Computed values

Mg2TiSnO6 (space group R3, rhombohedral), hole-type charge carriers / HSE06 + SOC / Seebeck coefficient at 600 K (doping 1e+18 per cm³) 868 μV/K / Seebeck coefficient at 600 K (doping 1e+19 per cm³) 670 μV/K / Seebeck coefficient at 600 K (doping 1e+20 per cm³) 471 μV/K / Seebeck coefficient at 600 K (doping 1e+21 per cm³) 274 μV/K
Li6Sr3Nb2O11 (space group Pmma, orthorhombic), calculated at 300 K / DFT (r2SCAN) / frequency below which heat is carried (50%) 56 cm-1 / frequency below which heat is carried (90%) 169 cm-1